Computed values

CoCp2 adsorbed on bare Rh(111), coverage 1.01 per nm², intact
functional: r2SCAN+rVV10
remark: partly dissociated, with a bond stretched by over 18%
slab deformation energy: 0.46 eV
ΔE_def of the adsorbate: 6.05 eV
interaction energy of the strained adsorbate and surface in the distortion/interaction analysis: -9.87 eV
nonlocal dispersion contribution to the adsorption energy: -1.20 eV

amorphous In-Zn oxide (In:Zn = 2:1), In atom (bonded to 6 O; 3.37 Å from the defect) at interstitial H (charge -1; as H on metal; nearest metals In at 1.8 Å, In at 2.0 Å, Zn at 2.9 Å, Zn at 3.1 Å and In at 3.4 Å)
functional: r²SCAN
remark: such values missed their lab check, which had only other elements; a learned potential made the glass; usually not the lowest form at this charge
¹¹⁵In C_Q: 95 MHz
electric field gradient asymmetry parameter: 0.39

bare β-Si₃N₄ (0001) surface, C atom (in C8H19N2Si; bonded to N and 3 C; one of 2 alike) of reacted SiH2(NHtBu)2 (split into C8H19N2Si (on N and Si), H (on Si) and 2 × H (on N)), coverage 0.67 per nm²
functional: HSE06 ΔSCF on r2SCAN+rVV10 geometries
remark: not checked against measurements; the surface is metastable, as it has a lower form; other products may be lower
core-level C 1s binding-energy shift (relative to C bonded to N and 3 C in gaseous SiH2(NHtBu)2): 0.10 eV

Si–N bond cleavage by HF together with H₃O⁺ in the silicon nitride cluster model Si(NH₂)(OH)₂-NHSiH₃ in aqueous solution, 3 further explicit waters, etchant at 1 mol/L, its parts already together, associative path
functional: r2SCAN-D4/SMD//B3LYP-D4
remark: this method missed its lab check; the change with temperature is unreliable; probably overstates the barrier, as another protonated group would leave first; rough, as its top isn't a saddle; ωB97M-V's Si-N barriers are far below those from measured etch rates
log10 k (Eyring, per bond, k in s⁻¹, 80 °C, 1 M preassociated etchant): 9.8

(Zn, Ti)-codoped w-AlN with Zn on 8.33% and Ti on 8.33% of cation sites, (0001) film at +2% biaxial strain, one quasi-random Al40Zn4Ti4N48 cell, lowest unconstrained path found for polarization reversal in 48 formula units
functional: PBEsol
remark: not checked against measurements
transition-state energy for polarization switching, relative to the initial polar state: 69.9 meV per formula unit

Co substituting for Al at the coincidence interface of NiAl(110) with Ta-terminated WC-type TaN(0001), most stable site, one solute atom per 1.51 nm², matched at 13:20 surface cells, rotated by 16.1°, TaN strained by 1.5% and -0.6%
functional: r²SCAN
remark: an idealized interface, with no sites tried inside the TaN
shortest Co–Al interatomic distance involving the solute: 2.41 Å
shortest Co–Ni interatomic distance involving the solute: 2.46 Å
shortest Co–Ta interatomic distance involving the solute: 2.51 Å
Bader charge of solute Co: -0.46 e
local magnetic moment of the Co solute from Hirshfeld analysis: 1.57 Bohr magnetons
Voronoi cell volume of the Co solute: 13.1 Å3

clean anatase TiO₂(101) surface, ordered monolayer of the thiol C11H25NS (R-SH → RS* + H*, R = 11-aminoundecyl, H* on a surface anion)
functional: r2SCAN+rVV10 on rev-vdW-DF2 geometries
remark: this kind of calculation missed its lab check; at one density or more, protons moved, so the layer isn't quite the equation's product
packing density with the lowest energy per molecule among 2.58, 3.45 and 5.17: 5.17 molecules/nm²

monoclinic hafnium oxide [P2₁/c, No. 14], (Mg_Hf + Y_Hf) complex, charge 0, spin 1/2, about C1 symmetry, nucleus: Hf with 7 O at 2.09 to 2.26 Å, 3.1 Å from the atom with the most spin
functional: PBEsol on HSE06 geometries
atomic spin population (Voronoi partitioning): -0.004 electrons

clean (010)-oriented NiSi surface (Pnma convention, b shorter than a and c), surface Ni atom (bonded to 4 Si, and to Cl and W of the adsorbate; 0.3 Å above the adsorbate-free surface's top heavy atom) beside reacted WCl5 (split into Cl4W (on Ni and Si) and Cl (on Si)), coverage 0.89 per nm²
functional: PBEsol ΔSCF on r2SCAN+rVV10 geometries
remark: its lab check passed, but had no case like this; the thin slab distorts; the surface is metastable, as it has a lower form; other products may be lower
XPS chemical shift of Ni 2p3/2 from the substrate component: -0.67 eV

isolated Nb adatom on Ti(0001)
functional: transition-state theory on RPBE with PBEsol's prefactor
remark: the same calculation in r2SCAN+rVV10 missed its lab check on barriers; functionals disagree on its spin; only a scale, as the barrier is under 3 kT
jump rate per path along the easiest diffusion direction at 25 °C: 1e+12 s⁻¹
jump rate per path along the easiest diffusion direction at 100 °C: 1.3e+12 s⁻¹
jump rate per path along the easiest diffusion direction at 250 °C: 1.6e+12 s⁻¹
jump rate per path along the easiest diffusion direction at 400 °C: 1.8e+12 s⁻¹

H-Ge(100) surface (2×1, 1 H on each dimer atom), etch step (*Ge)2GeF2 + HF(g) + HF(g) → (*Ge)GeF3 + *GeH + HF(g) (HF breaking the Ge-Ge back bond, with a second HF as the proton's relay; once the site has reacted with 1 HF), 1.28 nm² cell
functional: HSE06-D3(BJ)//r2SCAN+rVV10 with a ωB97M-V cluster correction
remark: not checked against measurements
pre-reaction coadsorption energy of the two molecules (negative values indicate binding): -0.84 eV
overall reaction energy (isolated reactants to isolated products): -0.09 eV
energy of the adsorbed products relative to the separated reactants: -0.33 eV
energy required to desorb the volatile reaction product: 0.23 eV

m-zirconia, (La_Zr + Nb_Zr) complex, charge +1, spin 1/2, about C1 symmetry, nucleus: Zr with 7 O at 2.01 to 2.50 Å, 2.21 Å from the atom with the most spin
functional: r2SCAN on HSE06 geometries
remark: a lower, rearranged state exists; the isotropic part is numerically unsure by about 3 MHz; the isotropic part lacks core polarization; in a test radical the isotropic part was over 25% off the all-electron value
⁹¹Zr Fermi contact term A_iso: 12.6 MHz